Computed values

Calculations on AuPd2Zn6 (space group P-62m) with r2SCAN+SOC yield an E_form of -0.30 eV atom⁻¹. With HSE12s, we obtain for AlV2Zn5 (space group C222) a density of states within about 0.2 eV of the Fermi energy of 0.271 states/eV per atom, an electron spin polarization in an energy window around EF of -85.01 % and a maximum spin magnetic moment on a single atom of 2.539 μ_B. With DFT-LDA, we obtain for In2N3Sc (space group P-3m1) ((0001) plane strained biaxially by -1.5%) a theoretical energy gap of 1.18 eV. Calculations on AgAsNa2O4 (space group I-4) with HSE yield a theoretical smallest valence-to-conduction band gap at the same k-point of 3.233 eV and a direction-averaged hole mass mh (harmonic mean) of 2.313 m_0. Calculations on C3PbSi3Sn (space group Pm) ((001) plane strained biaxially by +2%) with r²SCAN yield a theoretical energy gap of 0.00 eV. Calculations on CuNiSb2 (space group P-3m1) ((11-20) biaxial strain, ε∥ = +2%, ε⊥ = 0) with GGA-PBEsol (remark: without LO-TO splitting) yield a highest Γ-point phonon frequency of 213 cm⁻¹. Calculations on ordered ZnAl0.5Ga0.5PO (space group Pc) with GGA-PBEsol yield a B0 of 98 GPa. With r²SCAN, we obtain for Ba2O5Y2 (space group C2/m) (-4.5% uniaxial deformation along [100]) a theoretical energy gap of 3.16 eV. With r²SCAN, we obtain for Cs4Mg2Cd2AsP3 (space group Fmm2) an E_form of -0.65 eV atom⁻¹. Calculations on Al6AsN5 (space group P31m) with GGA-PBEsol yield an isotropic shear modulus μ (Hill approximation) of 93.42 GPa, a Young's modulus (Voigt–Reuss–Hill average) of 236.2 GPa, a maximum zone-centre phonon frequency ω_max of the modelled cell of 715.4 cm⁻¹, a formation energy referenced to the P63mc phases of AlN and AlAs of 155.1 meV atom⁻¹, a VRH Poisson's ratio of 0.264 and a longitudinal sound velocity vl (polycrystalline) of 9.055 km s⁻¹. Calculations on AuC2SnTi4 (space group P-6m2) with GGA-PBEsol yield a wavenumber of the lowest-lying optical phonon at the Brillouin zone centre (negative if imaginary) of 56.86 cm⁻¹, a phonon resistivity ρph perpendicular to c at T = 300 K of 35.14 micro-ohm cm, a ρph(300 K) along c of 92.19 micro-ohm cm and an electron mean free path at 300 K of 4.658 nm. With GGA-PBEsol, we obtain for HfIrMoZr (space group F-43m) a B0 of 200 GPa.